[HISS] an O vacancy near the interface of SiO2 on Si(001) (model 2), 0.8 Å into the Si from interface 1, at a site bonded to 2 Si (remark: one site in one model; shallow levels aren't counted): charge state of lowest formation energy over the whole Si band gap = 0.00 e